| compound | symmetry | case | method | remark | result |
|---|---|---|---|---|---|
| MgZnO2 | Pmc2_1 | Sc_Mg, chemically ordered alloy | DFT-HSE06 | a further charge may be stable; this method missed its lab check | highest stable charge state 1 e; lowest stable charge state 0.00 e |
| Co/Si-terminated CoSi2(110) with adsorbed Co(CH2CHCH2)(CO) | - | - | rev-vdW-DF2 | this method missed its lab check | formation energy referenced to solid Co and gas-phase CH4, H2O and H2 3.47 eV |
| OsCp2 adsorbed on α-cristobalite SiO2(101) with 4.9 single silanols per nm² | - | molecular adsorption, coverage 0.61 nm⁻² | RPBE-D3//r2SCAN+rVV10 | the same calculation in r2SCAN+rVV10 missed its lab check | electronic adsorption energy ΔE_ads, exothermic negative -0.79 eV |
| C | Fd-3m | Mo on C's site | DFT-HSE06 | - | nearest-neighbor Mo-C distance (charge state -1) 1.85 Å; Mo dopant offset from the lattice site at q = -1 0.00 Å |
| initially bare amorphous InGaZnO4, after replacing 3.4 O per nm² by 2 F each | - | 1.16 nm² cell | HSE06//r2SCAN+rVV10 | a rebuilt layer, which a real surface needn't reach; one patch of a glass that a learned potential made | vacuum level shift relative to the unmodified surface, referenced to the electrostatic potential deep in the slab 0.87 eV |
| substitutional In impurity at a lattice site 4.6 Å beneath the (110) surface of Nb | - | - | BEEF-vdW on rescaled rev-vdW-DF2 geometries | the same calculation in rev-vdW-DF2 missed its lab check on pure metals | substitution energy E_sub with InH3 gas minus 3/2 H2 as the In reservoir and solid Nb as the Nb reservoir -2.06 eV |
| an isolated pair of neutral Cl atoms | - | lowest electronic state found, relative to the separate atoms | scalar-relativistic LDA | not checked against measurements | pair potential V(r) at r = 0.45 Å 931.9 eV; pair potential V(r) at r = 0.5 Å 697.6 eV; pair potential V(r) at r = 0.6 Å 421.9 eV; pair potential V(r) at r = 0.7 Å 275.3 eV; pair potential V(r) at r = 0.8 Å 184.9 eV; pair potential V(r) at r = 0.9 Å 120.1 eV |
| fluorinated (-111) facet of m-HfO2 carrying 18.3 F per square nanometre | - | ligand transfer F* + SiCl3(CH3) → Cl* + SiFCl2(CH3), which hands Cl to a top Hf atom (originally bonded to 5 F and 3 O), 1.31 nm² slab cell | r2SCAN+rVV10 | the product has a lower form; the starting site has a lower form; the surface is metastable, as it has a lower form | bond length of the newly formed Cl–Hf bond in the product state 2.61 Å |
| bare (100) face of TiN | - | F atom (bonded to Ti of the surface; one of 2 alike) of reacted octafluorocyclobutane (split into C4F6 (on Ti) and 2 × F (on Ti)), surface concentration Γ = 0.86 nm⁻² | r2SCAN+rVV10 | other products may be lower | bond length between adsorbate F and surface Ti 1.83 Å; vertical position with respect to the top non-H surface atom prior to adsorption 1.9 Å |
| reaction MoO2(acac)2(g) + 2 O2(g) → Mo(s) + 10 CO(g) + 7 H2(g) | - | acac: acetylacetonate | CCSD(T) with measured sublimation enthalpies | - | reaction enthalpy at 298 K 0.79 eV |
| TaC | Fm-3m | Li_Ta | PBEsol on r2SCAN geometries | not checked against measurements; may not be converged with the cell's size | E_sol(Li), μ_Li = E_bulk(Li), μ_Ta = E_bulk(Ta) 1.83 eV |
| ligand-exchange equilibrium [Hf(OH)4(H2O)2] + CH4N2O ⇌ [Hf(CH4N2O)(OH)4(H2O)] + H2O in water | - | ligand, in any protonation state: urea | ωB97M-V/SMD//B3LYP-D4 with no outer waters | not checked against measurements, and ωB97M-V/SMD's mean absolute error on binding constants is 8.1 log units | decimal logarithm of the equilibrium constant K at 25 °C 1.9; standard reaction Gibbs energy at 25 °C -11.0 kJ mol⁻¹ |
| perovskite SrTiO3 with 4 Ca for Sr in 8 formula units | - | one quasi-random cell, stress-free, space group Pmm2 | HSE06 on r2SCAN+rVV10 geometries | not checked against measurements | calculated energy gap 3.61 eV |
| Ir(100) with subsurface interstitial H | - | areal hydrogen concentration 1.7 nm⁻², lowest-energy configuration with the atom in the first 2.15 Å below the surface | RPBE on rescaled rev-vdW-DF2 geometries | the same calculation in rev-vdW-DF2 missed its lab check on pure metals; the real surface reconstructs, unlike this one | hydrogen absorption energy E_abs referenced to gas-phase 1/2 H2 (negative values are exothermic) 1.17 eV |
| Rh6Sn4B | P6_3/mmc | crystal structure from r2SCAN | r2SCAN + SOC | - | Sharvin conductance per unit area through the (0001) plane 0.282 ×10¹⁵ S/m²; Sharvin conductance per unit area through the (10-10) plane 0.176 ×10¹⁵ S/m²; Sharvin conductance per unit area through the (11-20) plane 0.176 ×10¹⁵ S/m²; Sharvin conductance per unit area through the (10-11) plane 0.187 ×10¹⁵ S/m² |
| near-interfacial H_i defect in a heterostructure of HfO2/SiO2 on Si0.75Ge0.25(001) epitaxially strained to Si | - | in Si0.75Ge0.25, 6.6 Å from the lower Si0.75Ge0.25(001)/SiO2 interface (no. 4), bonded to 2 Si for q = +1 and 1 Si for q = -1 | TASK | one site in one model; the same calculation in HSE06 missed its lab check | Fermi level position above the Si0.75Ge0.25 VBM where the stable charge state changes between +1 and -1 0.40 eV |
| clean anatase-TiO2(101) slab | - | N atom (in C2H6N; bonded to 2 C, and to Ti of the surface) of the adsorbed product of the step Hf(NMe2)4 → Hf(NMe2)3* + NMe2*, surface concentration Γ = 0.86 nm⁻² | HSE06 ΔSCF on r2SCAN+rVV10 geometries | its lab check passed, but had no case like this; the product may have lower forms | nitrogen 1s ionisation energy referred to the adsorbate-free surface's vacuum level after calibration against a single measured line 402.92 eV |
| Si(100)-(2×1), with one F on each dimer atom | - | N atom (bonded to H and 2 C, and to Si of the surface) of intact adsorbed HNMe2, coverage 0.85 per nm² | r2SCAN ΔSCF on r2SCAN+rVV10 geometries | not checked against measurements | core-level N 1s binding-energy shift (relative to N bonded to H and 2 C in gaseous HNMe2) 1.54 eV; initial-state part of the N 1s shift (relative to N bonded to H and 2 C in gaseous HNMe2) 4.05 eV; final-state (screening) part of the N 1s shift (relative to N bonded to H and 2 C in gaseous HNMe2) -2.51 eV |
| step in which adsorbed AlH(CH3)2 and adsorbed IrCl(CO)3 react to give adsorbed AlH(CH3)2Cl and adsorbed Ir(CO)3 on Al/Ir-terminated IrAl(110) | - | - | harmonic transition-state theory on RPBE//rev-vdW-DF2 | a bond is so stretched that an adsorbate may be little more than its pieces; the barrier may be far too high, as the path may not begin at the reactant's lowest pose; only an estimate, as no saddle converged | log10 k_fwd (s⁻¹ per site, unit coverages) at 200 °C 4.2; log10 k_fwd (s⁻¹ per site, unit coverages) at 300 °C 5.6; log10 k_fwd (s⁻¹ per site, unit coverages) at 400 °C 6.6; log10 of the site-normalized backward rate constant in s⁻¹ at unit coverages, 300 °C -1.3 |
| free-standing 2H-MoTe2 monolayer with Y at the Mo site | - | - | DFT-HSE06 | the spin is unsure; may be a broken-symmetry spin state; such sites, shapes and spins missed their lab check | total spin magnetisation (q = -1) 2 Bohr magnetons |
| the second intermediate in the aqueous cleavage of the B-O bond of BF2-OSi(OH)3 (a cluster model of borosilicate glass) by F⁻ | - | 3 further explicit waters, etchant at 1 mol/L, associative path; at this point: adduct | ωB97M-V/SMD//B3LYP-D4 | - | B–O(leaving group) Wiberg bond index 0.56; IAO-derived charge of the boron center 1.02 e; intrinsic atomic orbital (IAO) charge of the departing oxygen -0.78 e |
| reaction H2O2 + GeH(OH)(SiH3)2 → H2O + Ge(OH)2(SiH3)2 in aqueous solution | - | undissociated solutes at 1 mol L⁻¹ in pure water, no explicit solvent molecules | ωB97M-V/C-PCM//B3LYP-D4 | checked against only a few measurements | ΔG_rxn at 25 °C -368.2 kJ mol⁻¹ |
| alpha-GaN | - | P_N-P_N complex, charge +2, atom: P with 4 Ga at 2.26 to 2.53 Å and 1 P at 2.33 Å, part of the defect | r2SCAN ΔSCF | such values missed their lab check, which had only other elements | P 2p BE shift referenced to the phosphorus-on-gallium defect with charge +2 -4.03 eV; initial-state contribution to the P 2p core-level shift relative to substitutional P on the Ga site in charge state +2 -3.26 eV; final-state contribution to the P 2p core-level shift relative to P on the Ga site in charge state +2 -0.77 eV |
| parallel bilayer of CdI2-type ZnCl2 on H-MoTe2 in AbA BcA stacking | - | stacking notation starts at the bottom, capitals mark anions, common in-plane lattice imposed on the layers | DFT (LDA) | not checked against measurements | perpendicular distance between facing atomic planes of neighbouring layers 3.258 Å; electrostatic potential jump from the vacuum below to the vacuum above 126.4 mV; ω_shear (rigid layers) 16.9 cm-1; wavenumber of the rigid-layer breathing mode 30.3 cm-1 |
| tetragonal (P42/nmc) ZrO2 co-doped with Al on 6.25% and Si on 3.12% of the cation sites, with compensating vacancies on 1.56% of the O sites | - | zero external stress, random alloy modelled by one Zr29Al2SiO63 SQS | DFT-HSE06 | not checked against measurements; the tetragonal cell is distorted, and is tetragonal only on average; the cell is held, and may deform if free | orientationally averaged ε∞ 4.55 |
| surface reaction WCl6(ads) + SiH3(ads) → WCl5(ads) + SiH3Cl(ads) on Si-terminated tetragonal WSi2(112) | - | - | rev-vdW-DF2 | this method puts whole depositions too far uphill | reaction energy with each species adsorbed separately -0.33 eV |
| gaseous ZnMe2(NMe3) | - | name: dimethyl(trimethylamine)zinc | binary-encounter-Bethe (BEB) theory on Hartree-Fock orbitals with an ωB97M-V threshold | not checked against measurements | Maxwellian electron-impact ionization rate coefficient at Te = 2 eV 5.1e-16 m³/s; Maxwellian electron-impact ionization rate coefficient at Te = 3 eV 3.7e-15 m³/s; Maxwellian electron-impact ionization rate coefficient at Te = 5 eV 2.4e-14 m³/s; Maxwellian electron-impact ionization rate coefficient at Te = 10 eV 1.3e-13 m³/s |
| cubic Y2O3 | Ia-3 | Pt_Y, 24d Wyckoff site, 6 O neighbors at an average of 2.28 Å, most favourable growth conditions, Δμ_Pt = 0 eV and Δμ_Y = -7.67 eV relative to the elemental phases | r2SCAN with HSE06 band edges | not checked against measurements | formation energy in the +3 charge state with the Fermi level at the valence band maximum -1.86 eV; formation energy in the +2 charge state with the Fermi level at the valence band maximum -1.47 eV; formation energy in the +1 charge state with the Fermi level at the valence band maximum -0.27 eV; formation energy in the 0 charge state with the Fermi level at the valence band maximum 2.32 eV; formation energy in the -1 charge state with the Fermi level at the valence band maximum 4.96 eV; formation energy in the -2 charge state with the Fermi level at the valence band maximum 8.94 eV |
| beta-Si3N4 (0001) surface, 6.0 NH2/nm² + 6.0 NH/nm² | - | reaction N-BCl2* + N2H4 → N-BCl(NHNH2)* + HCl (co-reactant's ligand exchange; following N-H* + BCl3 → N-BCl2* + HCl; the grafted B is bonded to one NH of the surface), in-plane supercell area 1.50 nm² | r2SCAN+rVV10 | - | TS distance between the B and N atoms that become bonded 1.56 Å; d(N–H) at the TS (bond cleaved) 1.05 Å; d(B–Cl) at the TS (bond cleaved) 2.72 Å; lower bound on the imaginary vibrational wavenumber of the transition state 162 cm-1 |
| aqueous ligand substitution [TiF4(H2O)2]⁻ + F⁻ → [TiF5(H2O)]²⁻ + H2O | - | - | r2SCAN-D4/SMD//B3LYP-D4 with 12 explicit outer waters | the same calculation in ωB97M-V/SMD missed its lab check; the method's mean absolute error on like measurements is 1.9 log units | log₁₀ K_bind (25 °C) -2.1 |
| clean Ru(0001) surface | - | reaction PhPO3H2 → C6H6O3P* + H* (by C-H scission; PhPO3H2 = phenylphosphonic acid), in-plane cell area 1.01 nm² | optB88-vdW//r2SCAN+rVV10 | r2SCAN+rVV10 missed its lab check on barriers | activation barrier relative to the adsorbed state 0.86 eV; transition-state energy referenced to the reactants at infinite separation -2.18 eV |
| HfSiO4 | I41/amd | Cu on Hf's site, in its lowest form at each charge | DFT-HSE06 | the supercell may bias an open shell's anisotropy; not checked against measurements | ΔE_form at ε_vol = -1.5% (hydrostatic), q = -2, EF at VBM 10 meV; ΔE_form at ε_vol = +1.5% (hydrostatic), q = -2, EF at VBM -34 meV; E_form(ε_biax = -2%) − E_form(ε_biax = 0), (001) plane, q = -2, EF = EV -237 meV; E_form(ε_biax = +2%) − E_form(ε_biax = 0), (001) plane, q = -2, EF = EV 68 meV; change in defect formation energy at -1% strain under uniaxial stress along [100] for charge state -2, most favorable orientation, Fermi level at the VBM -59 meV; change in defect formation energy at +1% strain under uniaxial stress along [100] for charge state -2, most favorable orientation, Fermi level at the VBM 10 meV |